First-principles data

At the LAK on r2SCAN geometries level, a Zn atom (bonded to 4 O; to 5 O without the defect; 2.42 Å from the defect) at an O vacancy holding one H (charge -1; as H on metal; the missing O was bonded to 1 In, 2 Ga and 1 Zn; nearest metals Ga at 1.8 Å, Ga at 2.1 Å, In at 2.3 Å, Zn at 2.4 Å and In at 3.7 Å) in amorphous InGaZnO4 (remark: such values missed their lab check; a learned potential made the glass; metals trap two of the electrons, and in HSE06 such forms are almost never as stable as charge +1) shows a quadrupole coupling C_Q of ⁶⁷Zn of 21.3 MHz.